First-principles data

Task: estimate the r2SCAN + Boltzmann transport with a constant mean free path result for InPd2Lu2 in P4/mbm (r2SCAN structure) (remark: not checked against measurements).
Answer: Δρ_⊥/ρ_0 (orbital, averaged over three axes, Bλ = 100 T·nm) 3.7 %, Δρ_⊥/ρ_0 (orbital, averaged over three axes, Bλ = 1000 T·nm) 70 %, orbital contribution to the longitudinal magnetoresistance at Bλ = 100 T nm, averaged over x, y and z 1.0 % and orbital contribution to the longitudinal magnetoresistance at Bλ = 1000 T nm, averaged over x, y and z 11 %

Task: estimate the transition-state theory on rev-vdW-DF2//r2SCAN+rVV10 result for H2 adsorbed on amorphous Si3N4 with 4.3 NH2 and 4.3 NH per nm², carrying the product of N-H* + RuCp2 → N-Ru(C5H5)* + CpH (1.16 nm² cell, gas at 10 Pa) (remark: not checked against measurements; one patch of a glass that a learned potential made; the reference surface relaxed to a lower form; the slab has a lower form).
Answer: log10(θ) at adsorption-desorption equilibrium for the intact molecule, 250 °C, reactions ignored -8.3

Task: estimate the optB88-vdW//r2SCAN+rVV10 result for MoCl5 adsorbed on a full inhibitor layer of bis(dimethylamino)dimethylsilane (bound by SiMe2(NMe2)2 → SiC6H17N2* + ½ H2; 0.7 per nm²) on clean (0001) facet of Co (1.47 nm² cell) (remark: not checked against measurements; its electronic state is in doubt; the inhibitors move aside, over an unknown barrier).
Answer: energy change on adsorption of the intact molecule (negative if bound) -4.13 eV

Task: estimate the LAK on r2SCAN geometries result for an O atom (bonded to 1 In, 1 Ga and 1 Zn; 1.58 Å from the defect) at interstitial H (charge -1; as a hydroxyl; nearest metals Zn at 2.2 Å, Ga at 2.2 Å, Ga at 2.6 Å, Zn at 2.8 Å and In at 3.1 Å) in InGaZnO4 in the amorphous state (remark: such values missed their lab check; a learned potential made the glass; metals trap two of the electrons, and in HSE06 such forms are almost never as stable as charge +1; includes a lasting rearrangement of the glass).
Answer: ¹⁷O quadrupole coupling constant (C_Q) 3.84 MHz

Task: estimate the r2SCAN on r2SCAN+rVV10 geometries result for a C atom (in C9H17N2Zr; bonded to H, 2 C and Zr; one of 5 alike) of reacted ZrCp(NMe2)3 (split into C9H17N2Zr (on Ir) and C2H6N (on Ir)) on uncovered (111) face of iridium (coverage 0.98 per nm²) (remark: other products may be lower; a charge-transfer final state, so the main line may lie higher).
Answer: Q_Bader of C (final state, incl. core-hole charge) -1.31 e and adsorbate's uptake of Bader electrons in response to core ionisation (overstates the charge transfer) 0.81

Task: estimate the transition-state theory on r2SCAN+rVV10 result for the reaction Ru(C6H6)(chd) → Ru(chd)* + C6H6* (Ru(C6H6)(chd) = (benzene)(1,3-cyclohexadiene)ruthenium) at a full inhibitor layer of acetic acid (bound by AcOH → C2H3O2* + ½ H2; 7.6 per nm²), less one molecule per cell, on clean (0001) facet of Ru (1.57 nm² cell, gas at 10 Pa) (remark: not checked against measurements; a structure isn't fully relaxed; a surface atom is drawn up, over an unknown barrier; from a constrained structure, not a true saddle; its electronic state is in doubt; the final products' energy is unknown; with estimated vibrations).
Answer: lg(r_net / s⁻¹) per site, competing pathways excluded, T = 150 °C -78.6, lg(r_net / s⁻¹) per site, competing pathways excluded, T = 250 °C -64.0 and lg(r_net / s⁻¹) per site, competing pathways excluded, T = 350 °C -54.0

Q: What does LDA on r2SCAN+rVV10 geometries give for a polar o-phase (Pca21) HfO2(001) capacitor with NiO2-terminated LaNiO3(001) top and bottom electrodes shorted together (8 cation planes thick, cubic perovskite LaNiO3 strained to fit the film, abrupt single-domain model, polarization counted from cubic fluorite) (remark: the same calculation in r2SCAN+rVV10 missed its lab check; the electrode is strained by up to 6.6%; an electrode reconstructed; a band edge is near the Fermi level in r2SCAN+rVV10, so carriers may spill into the film; includes any change in the interface's bonding)?
A: The ferroelectric modulation of the electron barrier height (polarisation away from minus towards the electrode) is 0.20 eV.

Q: What does LAK on r2SCAN geometries give for a Ga atom (bonded to 4 O; 2.80 Å from the defect) at an O vacancy holding two H (charge +2; as one H on metal and a hydroxyl; the missing O was bonded to 3 Ga; nearest metals Ga at 2.0 Å, Ga at 2.2 Å, Ga at 2.6 Å, Ga at 3.2 Å and Ga at 3.4 Å) in amorphous In-Ga-O with In:Ga = 1:5 (remark: such values missed their lab check; a learned potential made the glass)?
A: The C_Q (e²qQ/h) of ⁷¹Ga is 10.2 MHz.